aluminum vanadate (AlVO₄) [P1̄], (0 1 1̄) surface plane, O-terminated, with 2 O beneath, from the bulk band edges by r²SCAN → ionization potential 7.8 eV
filled skutterudite Fe₄UP₁₂, (1 1 0) surface plane, terminated by a half layer of P, with Fe₂P₂ beneath, from the bulk band edges by r²SCAN → ionization potential 5.0 eV
ilmenite-type zinc metagermanate [R3̄], Ge–Zn exchange defect, charge: 0 by r²SCAN → energy to exchange two nearby atoms 1.68 eV
Sr₄S₃ [R3̄m] by r²SCAN+rVV10 → exfoliation energy 74.2 meV/Å², exfoliation energy 165 meV/atom, layer states at Fermi level 0.50 per eV per atom, layer work function 3.62 eV, layer thickness between outermost nuclei 10.56 Å
MgPSeS2 [C2/m], N on S's site by DD-RSH-CAM (remark: further charges may be stable) → transition level above valence band (+1/-1) 1.27 eV, transition level below conduction band (+1/-1) 2.81 eV
cuprous oxide (Cu₂O) [Cmcm], (1 1 0) surface plane, Cu-terminated, with O beneath by r²SCAN → filled surface states above valence top 0.19 eV, tensile surface stress averaged over directions -1.2 N/m
AgLaBaSe₃ [Cmcm], (1 3 0) surface plane, Ag-terminated, with BaSe beneath, from the bulk band edges by HSE06 → ionization potential 4.8 eV
TaRuSb [F-43m], (100) surface, ending in half a plane of Ru over TaSb by r²SCAN → outer atoms move out from slab middle (Ru) -0.33 Å